free-standing (101) slab of polar orthorhombic (Pca21) HfO2 with 8 cation layers, c as the polar axis, uptake of 4 H2O per surface in a 36 Å² cell by r2SCAN+rVV10 (remark: not checked against measurements; it may have no barrier to the lower form; only metastable) -> mean cation Bader charge in cation layer 7 (counted from the polarization's positive face) 2.67 e, mean cation Bader charge in cation layer 8 (counted from the polarization's positive face) 2.69 e
free-standing (101) slab of polar orthorhombic (Pca21) Hf0.5Zr0.5O2 with 8 cation layers, polar axis c, Hf and Zr in alternate planes, at -1.5% biaxial strain, bare, faces named by its polarization as cut by r2SCAN+rVV10 (remark: not checked against measurements; the film left that phase as it relaxed, and what it became depends on the search) -> mean cation Bader charge in cation layer 7 (counted from the polarization's positive face) 2.64 e, mean cation Bader charge in cation layer 8 (counted from the polarization's positive face) 2.59 e
a free-standing (011) film of 8 cation layers cut from polar orthorhombic (Pca21) ZrO2, polar axis c, 1×2 cell, with 3 × (F⁻ added on the positive face and O replaced by F on the negative face) per 76 Å² cell by r2SCAN+rVV10 (remark: not checked against measurements; it may have no barrier to the lower form; only metastable) -> mean cation Bader charge in cation layer 7 (counted from the polarization's positive face) 2.68 e, mean cation Bader charge in cation layer 8 (counted from the polarization's positive face) 2.65 e